First-principles data

| Compound | Symmetry | Case | Method | Remark | CBM effective mass [m0] |
|---|---|---|---|---|---|
| Cu2CdSiSe4 | I-42m | - | WC | - | 0.05 |
| KSrHgSb | #215 | - | HSE06 | doubtful | 0.40 |
| ScAsO3 | #160 | - | mTASK | - | 2.22 |
| CsSn2Br5 | #140 | - | PBEsol | doubtful | 0.40 |
| LN-type ZnSnO3 | - | +1.2% strain applied along the [1-100] axis | WC | - | 0.18 |
| C2HgN2Se2 | #12 | pressurized to 1 GPa | r2SCAN+D3(BJ) | - | 0.76 |
| InLiO2 | P63/mmc | on the lattice of YLiO2 | SCAN | - | 0.30 |
| Mg4ZnSeTe4 | #160 | - | AM05 | - | 0.15 |
| Pb2ZnS2Se | #36 | - | r2SCAN | - | 0.38 |
| ordered SrS0.5Te0.5 | #129 | - | PBEsol | - | 0.22 |
| Ca5MgTe5S | #8 | -1.5% (100) biaxial strain | r2SCAN | doubtful | 0.38 |
| Sr2HgPAs | #36 | - | BLYP | doubtful: the gap is so narrow that the bands may be inverted | 0.09 |
| Ga4AlP2As3 | Imm2 | -2.4% biaxial strain in the (010) plane | PBEsol | - | 0.36 |
| CaCdNb4O12 | C2/m | - | r2SCAN | - | 1.40 |
| trirutile-type MgTa2O6 | - | - | PBEsol | - | 1.42 |
| α-PbO | #129 | - | optB86b-vdW | - | 0.31 |